Calculated properties

With DFT-r2SCAN, we obtain for a neutral vacancy on the copper sublattice (V_Cu) in stannite-type CuZn2GaS4 (μ_Cu at the Cu-rich limit) a ΔEf of 0.94 eV.